DFT results

K$_{3}$Sr$_{2}$AmO$_{6}$ (space group C2/m) by r2SCAN shifted to the HSE06 gap => refractive index extrapolated to infinite wavelength 1.85, ε$_{inf}$ 3.41, real refractive index (589 nm) 1.90, Δn (long-wavelength limit) 0.063, Δn at 589 nm 0.075, Abbe value 20